Computed values

Calculations on a neutral titanium vacancy (V_Ti) in ordered TiSi0.5Ge0.5O4 (Immm, #71) (36-site supercell, all Δμ = 0 relative to the elemental phases) with r2SCAN+rVV10 (remark: doubtful: it includes the strain energy of another functional's geometry) yield a defect formation energy of 15.28 eV. With LDA, we obtain for ordered Cd0.5Zn0.5S(11-20) surface (R3m, #160) (8.0 Å thin film) (remark: doubtful: it includes the strain energy of another functional's geometry) a surface energy of 0.58 J/m². With PBEsol, we obtain for ordered Cd0.4Zn0.6S0.6Se0.4(11-20) surface (R3m, #160) (6.0 Å thin film) a mean distance to the nearest neighbour of 2.339 Å, a distance between the film's outermost nuclei of 4.440 Å and a shortest distance between two atoms of 2.237 Å. With r2SCAN+D3(BJ), we obtain for a sheet of Hf3SSe3Te2 (Cm) (1 layer) a computed band gap of 0.34 eV. Calculations on InGa2As3(010) surface (Imm2, #44) (18.7 Å thin film) with HSE03 yield a computed band gap of 1.13 eV. With PBEsol, we obtain for neutral antisite silicon on the tin sublattice (Si_Sn) (site 2 of 3) in ordered Sn1.5Ge0.5SiN4 (Pm, #6) (28-site supercell, all Δμ = 0 relative to the elemental phases) a defect formation energy of -2.71 eV. With PBE, we obtain for CV2 (P-3m1) (under +2.25% of biaxial strain in the (0001) plane) a density of states within about 0.4 eV of the Fermi level of 0.681 states/eV per atom. Calculations on zinc-blende Si0.5Ge0.5 with revTPSS yield a computed smallest direct gap of 1.830 eV. With HSE06, we obtain for ordered Sn0.5Ge0.5O2(100) surface (P-421m, #113) (4.7 Å thin film) an electron affinity of 5.55 eV. Calculations on WN(10-10) surface (P63mc, #186) (5.0 Å thin film) with MACE-MPA-0 (machine-learned potential) yield a surface energy of 1.64 J/m². With PBEsol, we obtain for As substituting for Te in wurtzite BeTe (P63mc) (1 in 18) a lattice constant a of 3.918 Å, a lattice constant c of 6.507 Å, a mean distance from the doped site to its 4 nearest neighbours of 2.223 Å and a change in volume per atom of -1.679 %. Calculations on Heusler TiRu2Al(110) surface (Fm-3m, #225) (4.3 Å thin film) with PBEsol yield a mean distance to the nearest neighbour of 2.473 Å, a distance between the film's outermost nuclei of 2.248 Å and a shortest distance between two atoms of 2.439 Å.